First-principles data

1. BaZnTiSe4 [No. 125]: r2SCAN+rVV10 energy separation ΔE to the next valence band 0.00 eV
2. CaPt3O6 [No. 65]: r²SCAN energy separation ΔE to the next valence band 0.56 eV
3. RbSbSiS4 [No. 11]: r2SCAN+rVV10 energy separation ΔE to the next valence band 0.20 eV
4. C13H14Br2 [No. 2]: r2SCAN+rVV10 energy separation ΔE to the next valence band 0.01 eV
5. Cs8P2S [No. 71]: r2SCAN+rVV10 energy separation ΔE to the next valence band 0.00 eV
6. LaBS3 [Pna21]: r²SCAN energy separation ΔE to the next valence band 0.00 eV
7. Sr2AuP [No. 160]: r2SCAN+rVV10 energy separation ΔE to the next valence band 0.00 eV
8. praseodymium orthogallate [No. 62]: r²SCAN energy separation ΔE to the next valence band 0.00 eV
9. YRhH6 [No. 166]: r²SCAN energy separation ΔE to the next valence band 0.00 eV
10. Fr4Pd(PO4)2 [No. 2]: r²SCAN energy separation ΔE to the next valence band 0.14 eV
11. Li2ScAsSe4 [No. 10]: r²SCAN energy separation ΔE to the next valence band 0.98 eV
12. full-Heusler Ba2AuSb: r2SCAN+rVV10 energy separation ΔE to the next valence band 0.71 eV
13. Cs2LiScAt6 [No. 225]: r2SCAN+rVV10 energy separation ΔE to the next valence band 0.00 eV
14. Ba8Bi4Zr3O24 [I4/mmm]: r²SCAN energy separation ΔE to the next valence band 0.00 eV
15. CaHf2WO8 [No. 65]: r²SCAN energy separation ΔE to the next valence band 0.38 eV
16. wurtz-stannite Li2CdSnS4: r²SCAN energy separation ΔE to the next valence band 0.00 eV